According to DFT (LDA), Mn2Al2PbSn (space group P4mm) has a N(E) within ~0.2 eV of EF of 0.749 states/eV per atom, a spin polarization near EF of -66.26 % and a maximum spin magnetic moment on a single atom of 1.590 μB.